Relaxed structures from a DFT study of Ru substituting for Cu at the Σ5 (310)[001] symmetric tilt grain boundary in fcc Cu; one Ru atom per 0.20 nm² of boundary, pulled along its normal at 0 K with the lateral lattice held, 40-site bicrystal 3.6 Å across at its narrowest with boundaries 12 Å apart

They can include metastable forms, forms that only their symmetry keeps from distorting, and reference structures, such as a clean host or a free molecule. Many lattices were held, and may come from another functional. Learned potentials proposed many of the starting structures, and made any amorphous part.

A periodic cell (38 Cu and 2 Ru atoms, net moment 2.2 μB), relaxed in RPBE with the lattice held, which leaves a tensile stress of 9.4 GPa along z:
40
Lattice="3.6801 0 0 0 5.8187 0 0 0 25.384" pbc="T T T"
Cu 0.92 0.871 0
Cu 0.92 3.152 1.227
Cu 2.76 1.352 1.717
Cu 0.92 5.454 2.257
Cu 2.76 3.743 2.926
Cu 0.92 1.975 3.577
Cu 2.76 0.242 4.175
Cu 0.92 4.339 4.792
Cu 2.76 2.604 5.416
Cu 0.92 0.864 6.034
Cu 2.76 4.948 6.656
Cu 0.92 3.208 7.275
Cu 2.76 1.472 7.899
Cu 0.92 5.569 8.515
Cu 2.76 3.837 9.113
Cu 0.92 2.068 9.765
Cu 2.76 0.357 10.434
Cu 0.92 4.459 10.973
Cu 2.76 2.661 11.462
Ru 0.92 1.041 12.687
Cu 2.761 4.938 12.692
Cu 2.76 2.658 13.919
Cu 0.92 4.457 14.409
Cu 2.76 0.355 14.949
Cu 0.92 2.065 15.618
Cu 2.76 3.834 16.269
Cu 0.92 5.567 16.868
Cu 2.76 1.47 17.484
Cu 0.92 3.205 18.108
Cu 2.76 4.945 18.726
Cu 0.92 0.861 19.348
Cu 2.76 2.601 19.967
Cu 0.92 4.336 20.592
Cu 2.76 0.24 21.207
Cu 0.92 1.972 21.805
Cu 2.76 3.741 22.457
Cu 0.92 5.451 23.126
Cu 2.76 1.348 23.665
Cu 0.92 3.147 24.154
Ru 2.759 4.768 25.375

A periodic cell (38 Cu and 2 Ru atoms, net moment 2.5 μB), relaxed in RPBE with the lattice held, which leaves a tensile stress of 12.0 GPa along z:
40
Lattice="3.6801 0 0 0 5.8187 0 0 0 26.1024" pbc="T T T"
Cu 0.917 0.875 -0.001
Ru 2.757 4.775 0.004
Cu 0.917 3.153 1.253
Cu 2.757 1.349 1.777
Cu 0.917 5.456 2.312
Cu 2.758 3.74 3.013
Cu 0.918 1.978 3.674
Cu 2.758 0.242 4.291
Cu 0.917 4.339 4.932
Cu 2.757 2.605 5.568
Cu 0.918 0.865 6.201
Cu 2.758 4.949 6.848
Cu 0.917 3.209 7.482
Cu 2.757 1.475 8.118
Cu 0.917 5.572 8.759
Cu 2.757 3.835 9.377
Cu 0.917 2.074 10.037
Cu 2.758 0.357 10.737
Cu 0.918 4.463 11.274
Cu 2.758 2.659 11.798
Ru 0.917 1.039 13.051
Cu 2.757 4.939 13.051
Cu 2.757 2.659 14.304
Cu 0.917 4.464 14.828
Cu 2.757 0.357 15.365
Cu 0.917 2.074 16.065
Cu 2.757 3.836 16.724
Cu 0.917 5.572 17.342
Cu 2.757 1.475 17.983
Cu 0.918 3.21 18.619
Cu 2.757 4.95 19.253
Cu 0.917 0.865 19.9
Cu 2.757 2.605 20.534
Cu 0.917 4.34 21.169
Cu 2.757 0.243 21.81
Cu 0.917 1.979 22.428
Cu 2.757 3.74 23.088
Cu 0.917 5.457 23.787
Cu 2.757 1.351 24.324
Cu 0.917 3.156 24.85

A periodic cell (38 Cu and 2 Ru atoms, net moment 2.9 μB), relaxed in RPBE with the lattice held, which leaves a tensile stress of 14.0 GPa along z:
40
Lattice="3.6801 0 0 0 5.8187 0 0 0 26.8208" pbc="T T T"
Ru 2.756 4.793 0.005
Cu 0.915 3.17 1.275
Cu 2.755 1.361 1.832
Cu 0.914 5.469 2.365
Cu 2.754 3.745 3.099
Cu 0.914 1.988 3.767
Cu 2.754 0.248 4.402
Cu 0.914 4.343 5.071
Cu 2.753 2.606 5.719
Cu 0.913 0.866 6.368
Cu 2.754 4.951 7.038
Cu 0.913 3.21 7.686
Cu 2.754 1.473 8.336
Cu 0.914 5.568 9.004
Cu 2.754 3.828 9.64
Cu 0.913 2.071 10.306
Cu 2.754 0.348 11.04
Cu 0.914 4.455 11.574
Cu 2.754 2.645 12.132
Ru 0.915 1.027 13.411
Cu 2.755 4.927 13.408
Cu 2.755 2.648 14.685
Cu 0.915 4.458 15.242
Cu 2.755 0.35 15.776
Cu 0.915 2.074 16.509
Cu 2.755 3.831 17.175
Cu 0.915 5.571 17.812
Cu 2.756 1.476 18.48
Cu 0.915 3.213 19.129
Cu 2.756 4.953 19.777
Cu 0.916 0.869 20.447
Cu 2.756 2.609 21.096
Cu 0.916 4.346 21.744
Cu 2.756 0.251 22.413
Cu 0.916 1.991 23.05
Cu 2.756 3.748 23.715
Cu 0.916 5.473 24.448
Cu 2.756 1.365 24.983
Cu 0.916 3.175 25.542
Cu 0.916 0.892 26.816

A periodic cell (38 Cu and 2 Ru atoms, net moment 2.6 μB), relaxed in RPBE with the lattice held, which leaves a tensile stress of 13.8 GPa along z:
40
Lattice="3.6801 0 0 0 5.8187 0 0 0 27.5393" pbc="T T T"
Cu 0.914 0.325 0.041
Cu 0.914 3.776 1.286
Cu 2.754 1.952 1.985
Cu 0.913 0.19 2.746
Cu 2.753 4.25 3.325
Cu 0.914 2.528 3.928
Cu 2.754 0.786 4.62
Cu 0.914 4.86 5.287
Cu 2.754 3.132 5.935
Cu 0.914 1.399 6.582
Cu 2.754 5.48 7.245
Cu 0.914 3.737 7.911
Cu 2.754 2.005 8.546
Cu 0.913 0.272 9.195
Cu 2.754 4.354 9.851
Cu 0.913 2.616 10.555
Cu 2.753 0.872 11.176
Cu 0.914 4.989 11.83
Cu 2.754 3.23 12.424
Ru 0.914 1.503 13.128
Cu 2.754 5.489 13.81
Cu 2.754 2.04 15.054
Cu 0.913 3.865 15.758
Cu 2.753 5.629 16.517
Cu 0.913 1.566 17.096
Cu 2.753 3.289 17.7
Cu 0.913 5.031 18.393
Cu 2.753 0.958 19.059
Cu 0.913 2.685 19.708
Cu 2.753 4.419 20.355
Cu 0.914 0.336 21.018
Cu 2.753 2.079 21.683
Cu 0.913 3.811 22.318
Cu 2.753 5.543 22.968
Cu 0.913 1.461 23.624
Cu 2.754 3.2 24.328
Cu 0.913 4.943 24.95
Cu 2.754 0.825 25.603
Cu 0.913 2.585 26.196
Ru 2.753 4.311 26.901

A periodic cell (38 Cu and 2 Ru atoms, net moment 3.1 μB), relaxed in RPBE with the lattice held, which leaves a tensile stress of 14.8 GPa along z:
40
Lattice="3.6801 0 0 0 5.8187 0 0 0 27.18" pbc="T T T"
Cu 0.918 0.913 0.006
Cu 0.919 3.204 1.284
Cu 2.759 1.389 1.864
Cu 0.919 5.494 2.402
Cu 2.758 3.763 3.151
Cu 0.919 2.006 3.817
Cu 2.758 0.264 4.463
Cu 0.918 4.355 5.144
Cu 2.759 2.615 5.799
Cu 0.918 0.872 6.456
Cu 2.758 4.955 7.138
Cu 0.918 3.212 7.795
Cu 2.759 1.472 8.45
Cu 0.918 5.563 9.131
Cu 2.758 3.82 9.777
Cu 0.918 2.062 10.446
Cu 2.758 0.332 11.195
Cu 0.918 4.438 11.73
Cu 2.758 2.625 12.305
Ru 0.918 1.003 13.593
Cu 2.758 4.906 13.591
Cu 2.758 2.624 14.88
Cu 0.919 4.437 15.453
Cu 2.759 0.33 15.987
Cu 0.918 2.059 16.737
Cu 2.758 3.817 17.407
Cu 0.918 5.558 18.052
Cu 2.757 1.467 18.734
Cu 0.918 3.206 19.388
Cu 2.758 4.947 20.046
Cu 0.918 0.866 20.727
Cu 2.759 2.608 21.384
Cu 0.918 4.346 22.038
Cu 2.758 0.255 22.72
Cu 0.918 1.997 23.364
Cu 2.759 3.756 24.038
Cu 0.919 5.483 24.79
Cu 2.758 1.375 25.319
Cu 0.919 3.186 25.888
Ru 2.759 4.816 27.15

A periodic cell (38 Cu and 2 Ru atoms, net moment 2.5 μB), relaxed in RPBE with the lattice held, which leaves a tensile stress of 13.6 GPa along z:
40
Lattice="3.6801 0 0 0 5.8187 0 0 0 27.3597" pbc="T T T"
Cu 0.915 0.344 0.067
Cu 0.915 3.762 1.286
Cu 2.756 1.927 1.927
Cu 0.916 0.174 2.731
Cu 2.756 4.231 3.294
Cu 0.916 2.514 3.895
Cu 2.756 0.773 4.591
Cu 0.916 4.847 5.254
Cu 2.756 3.121 5.898
Cu 0.917 1.389 6.543
Cu 2.757 5.471 7.205
Cu 0.917 3.73 7.867
Cu 2.757 1.999 8.5
Cu 0.917 0.267 9.146
Cu 2.757 4.35 9.802
Cu 0.917 2.612 10.502
Cu 2.757 0.87 11.121
Cu 0.917 4.988 11.773
Cu 2.757 3.231 12.366
Ru 0.917 1.504 13.066
Cu 2.757 5.489 13.742
Cu 2.756 2.064 14.966
Cu 0.916 3.896 15.622
Cu 2.756 5.652 16.413
Cu 0.916 1.593 16.978
Cu 2.756 3.312 17.58
Cu 0.915 5.053 18.274
Cu 2.755 0.98 18.938
Cu 0.915 2.706 19.582
Cu 2.755 4.439 20.227
Cu 0.915 0.357 20.889
Cu 2.755 2.099 21.552
Cu 0.915 3.831 22.184
Cu 2.755 5.563 22.83
Cu 0.915 1.481 23.486
Cu 2.755 3.218 24.186
Cu 0.915 4.96 24.805
Cu 2.755 0.844 25.458
Cu 0.915 2.6 26.051
Ru 2.755 4.328 26.748
